First-principles data

compound & symmetry & method & N(E) within ~0.2 eV of E$_F$ [states/eV per atom] \\
\hline
monoclinic Hf$_4$TiVN$_4$ & Cm & HSE06 & 0.336 \\